DFT results

## orthorhombic cobalt rhenium selenide CoReSe4 in Cmmm, no. 65
LAK results
density of states within about 0.2 eV of the Fermi level: 0.672 states/eV per atom

## Sc4CoCu2Ga in R-3m, -1.2% biaxial strain in the (10-10) plane
HSE06 results
density of states within about 0.2 eV of the Fermi level: 0.482 states/eV per atom
energy relative to the unstrained cell: 2.593 meV/atom
mean in-plane stress, positive in tension: -2.034 GPa

## ScPtAg2 in P4/mmm
AM05 results
density of states within about 0.2 eV of the Fermi level: 0.656 states/eV per atom
mean Fermi velocity: 4.478 10⁵ m/s

## tetragonal V5Mn4Cu intermetallic in P4/mmm, no. 123, at 9 GPa
optB86b-vdW results
density of states within about 0.2 eV of the Fermi level: 0.562 states/eV per atom